When Nb8MnReMo2 (C2/m) is calculated with optPBE-vdW (remark: doubtful: it includes the strain energy of another functional's geometry), the mixing energy relative to Nb4ReMo and Nb4MnMo in the Cmmm structure is 2.416 meV atom⁻¹.